CdHg$_{4}$Se$_{3}$Te$_{2}$ (space group Cm, monoclinic), Va$_{\mathrm{Hg}}^{0}$ (site 1 of 4), 30-atom cell, from the pure elements / PET-OMAD-S (machine-learned potential) / formation energy: 1.74 eV
NaIrS$_{2}$ (space group P$\bar{3}$m1, trigonal), Va$_{\mathrm{Na}}^{0}$, 36-atom cell, from the pure elements / HSE06 (remark: doubtful: it includes the strain energy of another functional's geometry) / formation energy: 2.46 eV
Fe2B2O5 (space group P-1), neutral Fe-on-B antisite (site 1 of 2), 36-atom cell, from the pure elements / SOGGA11 (remark: doubtful: it includes the strain energy of another functional's geometry) / formation energy: 5.34 eV
TiNbCo$_{8}$Al$_{2}$ (space group P3m1, trigonal), Ti$_{\mathrm{Al}}^{0}$ (next to 3 Al, 12 Co and 1 Ti), 36-atom cell, from the pure elements / PET-OMat-S (machine-learned potential) / formation energy: -0.45 eV
NbCrNi$_{14}$ (space group P4/mmm, tetragonal), Nb$_{\mathrm{Ni}}^{0}$ (site 5 of 5), 32-atom cell, from the pure elements / GGA-PBEsol / formation energy: -0.26 eV
Al$_{2}$CO (space group I$\bar{4}$2d, tetragonal), H$_{\mathrm{i}}^{0}$, 32-atom cell, from the pure elements / SevenNet-0 (machine-learned potential) / formation energy: 0.67 eV
LaAlTa$_{2}$O$_{8}$ (space group Cm, monoclinic), Va$_{\mathrm{Ta}}^{0}$ (site 1 of 2), 24-atom cell, from the pure elements / r²SCAN (remark: doubtful) / formation energy: 15.53 eV
CaAu$_{7}$ (space group Fm$\bar{3}$m, cubic), Au$_{\mathrm{i}}^{0}$, 32-atom cell, Ca-rich / rVV10 (remark: doubtful: it includes the strain energy of another functional's geometry) / formation energy: 3.36 eV
ordered Sn$_{0.125}$Si$_{0.875}$C (space group C2, monoclinic), C$_{\mathrm{i}}^{0}$, 48-atom cell, from the pure elements / GGA-PBEsol / formation energy: 5.49 eV
ordered Sr$_{0.25}$Ca$_{0.75}$Au (space group P4/mmm, tetragonal), Va$_{\mathrm{Ca}}^{0}$ (site 2 of 3), 32-atom cell, from the pure elements / PET-OMat-S (machine-learned potential) / formation energy: 1.29 eV
Hf$_{4}$Zr$_{4}$CN$_{7}$ (space group Cm, monoclinic), O$_{\mathrm{i}}^{0}$, 48-atom cell, from the pure elements / HSE06 (remark: doubtful: it includes the strain energy of another functional's geometry) / formation energy: -0.56 eV
Zr2Ge (space group P31m), neutral Ge vacancy (site 2 of 2), 27-atom cell, Ge-rich / AM05 (remark: doubtful: it includes the strain energy of another functional's geometry) / formation energy: 4.08 eV
Sc$_{5}$Ni$_{2}$Bi (space group I4/mcm, tetragonal), Va$_{\mathrm{Bi}}^{0}$, 32-atom cell, from the pure elements / PET-OMat-S (machine-learned potential) (remark: doubtful: it relaxed to a cell whose proportions differ from the given one's by over 8%) / formation energy: 2.70 eV
ordered ZnSe$_{0.25}$Te$_{0.75}$ (space group P3m1, trigonal), Zn$_{\mathrm{i}}^{0}$, 32-atom cell, from the pure elements / PET-OMat-S+D3(BJ) (machine-learned potential) / formation energy: 1.84 eV
HfNb$_{4}$WC$_{4}$ (space group P$\bar{1}$, triclinic), Va$_{\mathrm{C}}^{0}$ (next to 1 Hf, 3 Nb and 2 W), 30-atom cell, from the pure elements / PET-OMat-S (machine-learned potential) / formation energy: 1.23 eV
WMnPd14 (space group P4/mmm), neutral W-on-Pd antisite (site 3 of 5), 32-atom cell, from the pure elements / HSE06 (remark: doubtful: it includes the strain energy of another functional's geometry) / formation energy: -0.24 eV